Computed values

compound	symmetry	case	theory	remark	result	measured
intermetallic Fe2NiPd	No. 123	-	EAM (force field)	without LO-TO splitting	highest optical phonon frequency at Γ 257 cm^-1	-
Ce2O2Cl5	No. 65	-	PBEsol	-	density ρ 3.459 g/cm3; nearest-neighbor distance averaged over all atoms 2.449 angstrom; lattice parameter a 8.335 angstrom; b lattice parameter 13.70 angstrom; c 4.115 angstrom; mean distance d_avg of the 2 nearest atoms from the Ce site 2.058 angstrom	-
Na3PO4	Pnma	-	MACE-MPA-0 (machine-learned potential)	-	formation energy per atom -2.32 eV atom⁻¹	Na3PO4 (P-421c): formation enthalpy = -457 kcal/mol (298 K)
strontium cobalt copper germanide (SrCoCuGe2)	No. 119	fixed SrPdCuGe2 cell	PBEsol	-	DOS near EF (about ±0.2 eV) 0.747 states/eV per atom; spin polarization around the Fermi energy -23.75 %; maximum atom-resolved spin moment 0.716 Bohr magnetons	-
intermetallic Co2Ag3Ni3	No. 38	-	MACE-MPA-0 (machine-learned potential)	-	minimum optical phonon frequency ω_min at the Γ point (imaginary modes negative) 57.94 cm^-1	-
PbSrPBr	No. 160	+0.5% [1-100] uniaxial strain	r²SCAN+rVV10	-	average transverse strain -0.157 %	-
intermetallic Y3Co3Sn	No. 63	-	r2SCAN	doubtful: two programs disagree under PBEsol	maximum atom-resolved spin moment 1.417 Bohr magnetons	-
Ba2SOCl2	C2	-	HSE06+D3	-	cell volume per atom 28.3 Å^3/atom	-
hafnium magnesium carbide (Hf2Mg2C)	No. 166	-	LDA	-	cell volume per atom 18.9 Å^3/atom	-
CuFeBr2I2	No. 1	under biaxial strain of +2% in the (010) plane, other dimensions fixed	r2SCAN	doubtful	direction-averaged hole mass mh (harmonic mean) 1.987 m_0	-
intermetallic Au4AgCuAl2	No. 166	-	EAM (force field)	-	elastic stiffness c11 138.2 GPa; elastic stiffness c12 88.65 GPa; elastic stiffness c13 68.90 GPa; elastic stiffness c33 158.5 GPa; elastic stiffness c44 5.79 GPa	-
cesium gallium selenide (CsGaSe3)	No. 9	-	r2SCAN	doubtful	me* 0.99 m_0	-
tungsten palladium nickel germanide (WPdNi2Ge2)	No. 99	+1.12% [110]/[001] shear strain	r2SCAN	-	nearest-neighbor distance averaged over all atoms 2.419 angstrom; min. Ni–1NN distance 2.368 angstrom; distance from Ni to its farthest first-shell neighbor 2.875 angstrom	-
RbCuCaS2	Cmme	-	HSE06	-	calculated band gap Eg 3.46 eV	-
intermetallic TaNbW2	No. 225	-	PET-MAD-S 1.6 (machine-learned potential)	without LO-TO splitting	highest optical phonon frequency at Γ 193 cm^-1	-
Sr2Rh4CuSb3	P-4m2	-	LDA	doubtful: it includes the strain energy of another functional's geometry	formation energy per atom -0.58 eV atom⁻¹	-
monoclinic GdNbO4	-	-	PBEsol	-	maximum atom-resolved spin moment 6.783 Bohr magnetons	-
InMoN2	R-3m	-	mBEEF	-	DOS near EF (about ±0.2 eV) 0.582 states/eV per atom; Fermi velocity averaged over the Fermi surface 4.144 10⁵ m/s	-
yttrium copper oxide (YCuO3)	No. 167	ε_biax = +0.8% in the (0001) plane	PBEsol	-	calculated band gap Eg 0.00 eV	-
TeO2H2	P4/mmm	on the lattice of TeO2F2	r²SCAN+D3(BJ)	-	median optical transition energy 9.878 eV	-
Mn3VRh4	Im-3m	-	r2SCAN	-	net magnetization 1.77 μB/atom	-
hafnium zirconium platinum arsenide (HfZr2Pt4As4)	No. 121	-	r2SCAN	-	formation energy per atom -0.93 eV atom⁻¹	-
Si2BGe	No. 12	-	LAK	-	Fermi velocity averaged over the Fermi surface 8.932 10⁵ m/s	-
Zr2SOH2Br2	No. 6	+3.6% [100]/[010] shear strain	r²SCAN+rVV10	-	calculated band gap Eg 2.64 eV	-
intermetallic WPt2Ni2	No. 12	-	AM05	doubtful: it includes the strain energy of another functional's geometry	formation energy per atom -0.24 eV atom⁻¹	-
intermetallic HfTiPt3Ni3	No. 69	-	PET-MAD-S 1.6 (machine-learned potential)	-	cell volume per atom 13.9 Å^3/atom	-
ZrCuGe	P4/nmm	-	N12	-	formation energy per atom -0.73 eV atom⁻¹	-
Sr3Ga2O6	I4/mmm	-	TM	-	me* 0.34 m_0	-
intermetallic NbMoIr2Co4	No. 38	-	r2SCAN	-	density ρ 13.04 g/cm3; nearest-neighbor distance averaged over all atoms 2.570 angstrom; lattice parameter a 4.232 angstrom; b lattice parameter 5.331 angstrom; c 9.133 angstrom; mean distance d_avg of the 12 nearest atoms from the Nb site 2.647 angstrom	-
2H-WTe2	-	under an applied pressure of 4 GPa	r²SCAN+rVV10	-	me* 0.38 m_0	-
lanthanum copper nitride (LaCuN3)	No. 166	-	LDA	-	cell volume per atom 11.2 Å^3/atom	-
intermetallic Mo3Pd2	No. 139	-	SCAN	-	DOS near EF (about ±0.2 eV) 0.827 states/eV per atom	-